First-principles data

compound & space group & functional & mean atomic volume [Å^3/atom] \\
\hline
V7Ru & I4/mmm & DFT-r2SCAN & 13.2 \\